Simulation summary

formula  space group  system  functional  electron affinity [eV]
orthorhombic Ba2ZnS3  Pnma, No. 62  (001)-oriented surface, Zn-terminated, with S beneath, from the bulk band edges  HSE06  2.92